## Pnma BaI2(001) on P63/mmc MoSe2(0001)
r2SCAN+rVV10 with HSE06 band edges results
Ev(BaI2) - Ev(MoSe2): -0.287 eV
Ec(BaI2) - Ec(MoSe2): 2.21 eV